Computed values

Compound, Symmetry, Theory, Remark, Energy of mixing from InP and InAs in the P63mc structure [meV/atom]
In6AsP5, P31m, HSE06, doubtful: it includes the strain energy of another functional's geometry, 1.700